{"formula": "m-zirconium dioxide", "case": "lanthanum-for-zirconium substitution paired with a chlorine-for-oxygen substitution, charge +1, spin 1/2, on the O site with 3 Zr at a mean 2.09 Å, about C1 symmetry, nucleus: Zr with 6 O at 2.03 to 2.32 Å and 1 Cl at 2.49 Å, 2.32 Å from the atom with the most spin", "xc": "DD-PBE0 on HSE06 geometries", "remark": "this charge is never the stable one; the isotropic part lacks core polarization", "b(⁹¹Zr) (axial hf coupling, A∥ = a + 2b) [MHz]": -0.35}
{"formula": "ordered Hf₀.₅Zr₀.₅O₂", "sg": "Pc, no. 7", "case": "nitrogen-for-oxygen substitution paired with a gallium-for-hafnium substitution, polar orthorhombic phase, Hf and Zr in alternate (001) planes, charge +1, spin 1/2, on the O site with 2 Hf and 1 Zr at a mean 2.11 Å, about C1 symmetry, nucleus: Zr with 7 O at 2.04 to 2.31 Å, 3.08 Å from the atom with the most spin", "xc": "DD-PBE0 on HSE06 geometries", "remark": "the isotropic part lacks core polarization", "b(⁹¹Zr) (axial hf coupling, A∥ = a + 2b) [MHz]": -2.84}
{"formula": "ferroelectric orthorhombic hafnia", "case": "zirconium-for-hafnium substitution paired with a silicon-for-hafnium substitution, charge +1, spin 1/2, about C1 symmetry, nucleus: Zr with 7 O at 2.00 to 2.71 Å, part of the defect, 2.71 Å from the atom with the most spin", "xc": "HSE06", "remark": "the electron may be partly the host's own; the isotropic part lacks core polarization", "b(⁹¹Zr) (axial hf coupling, A∥ = a + 2b) [MHz]": -0.44}
{"formula": "zircon-type ZrSiO₄", "case": "interstitial hydrogen paired with a lanthanum-for-zirconium substitution, charge -1, spin 1/2, about C1 symmetry, nucleus: Zr with 8 O at 2.15 to 2.36 Å, with the most spin", "xc": "PBEsol on HSE06 geometries", "remark": "hardly checked against measurements for such a metal; this charge is never the stable one; the orbital term is left out, and may be large; the isotropic part lacks core polarization", "b(⁹¹Zr) (axial hf coupling, A∥ = a + 2b) [MHz]": 20.2}
{"formula": "wurtzite aluminum nitride", "case": "zirconium-for-aluminum substitution paired with an yttrium-for-aluminum substitution, charge 0, spin 1/2, about Cs symmetry, nucleus: Zr with 5 N at 2.05 to 2.72 Å, part of the defect and with the most spin", "xc": "HSE06", "remark": "hardly checked against measurements for such a metal; the orbital term is left out, and may be large; the isotropic part lacks core polarization", "b(⁹¹Zr) (axial hf coupling, A∥ = a + 2b) [MHz]": 15.5}
{"formula": "magnesium oxide (MgO)", "sg": "Fm3̄m, no. 225", "case": "zirconium-for-magnesium substitution, charge 0, spin 1, about D4h symmetry, nucleus: Zr with 6 O at 2.21 to 2.28 Å, part of the defect and with the most spin", "xc": "HSE06", "remark": "hardly checked against measurements for such a metal; the orbital term is left out, and may be large; the isotropic part lacks core polarization", "b(⁹¹Zr) (axial hf coupling, A∥ = a + 2b) [MHz]": -10.4}
{"formula": "bixbyite In2O3", "sg": "Ia-3", "case": "Zr on In's site next to interstitial F, charge +1, spin 1/2, on the In site with 6 O at a mean 2.19 Å, about C1 symmetry, nucleus: Zr with 6 O at 2.08 to 2.19 Å and 1 F at 2.09 Å, part of the defect, 2.14 Å from the atom with the most spin", "xc": "r²SCAN on HSE06 geometries", "remark": "a lower, rearranged state exists; the isotropic part lacks core polarization; in a test radical the isotropic part was over 25% off the all-electron value", "b(⁹¹Zr) (axial hf coupling, A∥ = a + 2b) [MHz]": -0.49}
{"formula": "corundum (aluminum oxide)", "case": "zirconium-for-aluminum substitution paired with a calcium-for-aluminum substitution, charge +1, spin 1/2, about C1 symmetry, nucleus: Zr with 6 O at 2.01 to 2.09 Å, part of the defect, 5.37 Å from the atom with the most spin", "xc": "HSE06", "remark": "the isotropic part lacks core polarization", "b(⁹¹Zr) (axial hf coupling, A∥ = a + 2b) [MHz]": -0.06}